* gaseous Ru(EtCp)(dmpd), name: (2,4-dimethylpentadienyl)(ethylcyclopentadienyl)ruthenium (DER): PBE0-D3(BJ)//ωB97X-D3(BJ) (remark: not checked against measurements) vertical ionization potential 6.90 eV, first adiabatic ionization energy 6.46 eV
* hydrogenated amorphous silicon carbide (a-SiC:H, 42 at.% H, Si₄₀C₄₄H₆₀ cell), one H2 molecule, at the minimum-energy site of one simulation cell, centre 2.3 Å from the closest atom of the guest-free glass, closest contact H···H = 2.07 Å: rev-vdW-DF2 on r2SCAN+rVV10 geometries (remark: not checked against measurements; the glass is a bond-switching model) binding energy of the dissolved species in the host (free gas as zero, negative if bound) -0.11 eV
* amorphous Si₃N₄, surface groups: 4.3 NH₂/nm² + 4.3 NH/nm², reaction Mo(CO)6 → Mo(CO)5* + CO at a full inhibitor layer of 2,2,6,6-tetramethyl-3,5-heptanedione (enol) (bound by Hthd + NH2* → C11H19O2* + NH3; 1.7 per nm²), less one molecule per cell,, 1.16 nm² supercell, gas pressure 10 Pa: transition-state theory on r2SCAN+rVV10 (remark: not checked against measurements; its edge-sharing tetrahedra may be unusually reactive; one patch of a glass that a learned potential made; the reference layer relaxed to a lower form; the slab has a lower form; with estimated vibrations) Arrhenius activation energy of the reaction from the adsorbed state at 250 °C 1.22 eV, log10(ν / s⁻¹) of the reaction out of the adsorbed state at 250 °C 12.2, decadic logarithm of the rate coefficient in s⁻¹ for reaction out of the adsorbed state at 250 °C 0.4, log10(k_−1/s⁻¹) for the reverse step at 250 °C 8.9, log10 of the reaction probability per impingement at T = 250 °C -10.7
* the gas-phase reaction AlH2(OMe) → AlH3 + HCHO: PBE0-D3(BJ) (remark: not checked against measurements; the saddle lies below the separated products) ΔH^‡(298 K), single step 182.9 kJ/mol, one-step entropy change on activation at 298 K and 1 bar -4 J/(mol K)
* single gas-phase pair of neutral Mg and Hf atoms, lowest state found, impact parameter b = 0, vs. Ecm: scalar-relativistic ωB97M-V (remark: not checked against measurements; lacks spin-orbit coupling, which matters here) minimum internuclear distance at a collision energy of 1 eV 2.346 angstrom, minimum internuclear distance at a collision energy of 3 eV 2.068 angstrom, minimum internuclear distance at a collision energy of 10 eV 1.661 angstrom, minimum internuclear distance at a collision energy of 30 eV 1.330 angstrom, minimum internuclear distance at a collision energy of 100 eV 1.018 angstrom
* reaction IrCp(CO)2* → Ir(CO)2* + (Cp)* on Si-terminated IrSi(011) (axes b < a < c): harmonic transition-state theory on RPBE//rev-vdW-DF2 log10 k_fwd (s⁻¹) at 200 °C 12.8, log10 k_fwd (s⁻¹) at 300 °C 12.9, log10 k_fwd (s⁻¹) at 400 °C 13.0, log10 of the reverse rate coefficient in s⁻¹ per surface site at 300 °C, for unit coverages of the reacting species 1.0, log₁₀ of the surface reaction probability per collision from the gas phase at 300 °C -3.5
* gaseous Rh(MeCp)(C4H6)⁻, doublet, rearranged, anion of: (butadiene)(methylcyclopentadienyl)rhodium: ωB97X-D3(BJ) (remark: the ion is at best metastable) Rh-C distance (min.) 2.067 angstrom
* gaseous C8H12Ge (SMILES C=[CH][Ge]([CH]=C)([CH]=C)[CH]=C), from the crystal with space group Pbca, 8 formula units per primitive cell, hypothetical packing copied from the Si analogue: rev-vdW-DF2 dipole moment μ 0.16 D, mean r(Ge–C) 1.950 angstrom
* Si(001)-(2×1)-H surface, reaction H* + H* → H2(g) (recombinative desorption) at facing atoms of two dimer rows (Si-H and Ge-H), A = 2.36 nm² per surface cell: RPBE//r2SCAN+rVV10 (remark: r2SCAN+rVV10 missed its lab check on barriers; the path was followed in a higher electronic state) forward activation energy 2.11 eV, backward barrier from the adsorbed products 0.26 eV
* gaseous Ge(allyl)Cl3, name: (allyl)trichlorogermane: PBE0-D3(BJ)//ωB97X-D3(BJ) (remark: not checked against measurements) vertical ionization potential 9.67 eV, first adiabatic ionization energy 9.12 eV, adiabatic electron affinity EA_ad 1.40 eV, vertical detachment energy of the anion 3.15 eV
* gaseous [InCl2(SMe)]2: PBE0-D3(BJ) electric dipole moment 0.01 D, highest occupied molecular orbital (HOMO) energy -8.34 eV, computed HOMO-LUMO energy gap 6.06 eV, zero point energy 220.7 kJ/mol, S°(298 K) 588 J/(mol K), harmonic frequency of the mode with the highest IR intensity 380 cm-1
* baddeleyite-type hafnia, gold on the hafnium site (Au_{Hf}), M_tot = 1 μ_B at q = -2, M_tot = 0 μ_B at q = -3: HISS (remark: it has rearranged away from the named sites; one vibration describes it poorly; such values missed their lab check) Huang–Rhys factor S for relaxation in charge state -2 from the geometry of charge state -3 110, effective harmonic phonon energy of the q = -2 potential energy curve in the -2/-3 configuration coordinate diagram 20 meV, Huang–Rhys factor S for relaxation in charge state -3 from the geometry of charge state -2 86, effective harmonic phonon energy of the q = -3 potential energy curve in the -2/-3 configuration coordinate diagram 17 meV, PL band width W(0 K) for electron capture by the -2 state 0.38 eV
* α-quartz silicon dioxide, nitrogen–fluorine defect pair (N_{O}–Fᵢ), charge -1, C1 symmetry, atom: the defect's N, with 2 Si as neighbours: r2SCAN meta-GGA highest single-atom vibrational wavenumber with all other atoms frozen 924 cm-1, middle principal Einstein frequency of the atom with the rest of the lattice held fixed 509 cm-1, ν̃_E (softest axis, all other atoms fixed) 369 cm-1
* a-In–Ga–Zn–O with cation ratio In:Ga:Zn = 2:1:1, H atom (of a hydroxyl; nearest O at 0.979 and 1.99 Å; its O has Zn at 2.05 Å (which has 4 O), In at 2.23 Å (6 O), In at 2.25 Å (6 O)) at interstitial H (charge -1; as a hydroxyl; nearest metals In at 2.6 Å, Zn at 2.6 Å, In at 2.6 Å, In at 2.6 Å and Zn at 2.7 Å): LAK on r2SCAN geometries (remark: such values missed their lab check, which had only other elements; a learned potential made the glass; it may ionize in a larger cell; metals trap two of the electrons, and in HSE06 such forms are almost never as stable as charge +1) ²H C_Q 0.249 MHz, asymmetry parameter η of the electric field gradient tensor 0.05
* gas-phase reaction SeHMe → SeH + Me: ωB97M-V//PBE0-D3(BJ) enthalpy of bond dissociation at 298 K 261.2 kJ/mol, Gibbs free energy change of the reaction at 298 K and 1 bar 222 kJ/mol, Gibbs free energy change of the reaction at 500 K and 1 bar 195 kJ/mol, Gibbs free energy change of the reaction at 700 K and 1 bar 167 kJ/mol
* aluminum nitride, beryllium on the aluminum site (Be_{Al}), chemical potentials referenced to the elemental phases: HSE06 hybrid DFT (remark: not checked against measurements) E_form (EF at midgap) 1.73 eV, thermodynamically stable charge state at EF = E_VBM + Eg/2 -1 e, defect formation energy ΔHD,q (q = 0, EF = EV) 3.53 eV, defect formation energy ΔHD,q (q = -1, EF = EV) 4.53 eV